Calculated properties

crystal  case  theory  remark  energy barrier measured from the adsorbed state [eV]  ETS relative to separated reactants [eV]  reverse barrier from the adsorbed products [eV]  Ea,overall incl. desorption (largest energy increase from any state to a later one) [eV]
H-covered Ge(111)  reaction Si2H6(g) + H* → SiH3* + SiH4(g) (exchange with a surface group; the molecule's Si atom gives one of its own H atoms to the leaving group, and takes the surface's) at a surface Ge atom, 1.25 nm² cell  ωB97M-V//r²SCAN+rVV10 with a CCSD(T) cluster correction  not checked against measurements; a higher saddle may lie on the way  1.80  1.52  2.22  1.80